Simulation summary

Formula  System  Functional  d_min(Cl_molecule–Zr_surface) [angstrom]  d_min(O_molecule–Zr_surface) [angstrom]  d_min(Mo_molecule–O_surface) [angstrom]  Elevation of the precursor's Mo above the highest non-hydrogen atom of the undisturbed layer [angstrom]  net charge of the adsorbed molecule by Bader charge analysis [e]
hydroxylated m-ZrO2(-111) surface (4.5 bridging OH/nm²)  MoO2Cl2 adsorbed on a full inhibitor layer of butanal (bound by butanal + H* → C4H9O*; 3.0 per nm²), less one molecule per cell,, 1.33 nm² cell  r2SCAN+rVV10  2.75  2.34  1.92  -2.0  -0.32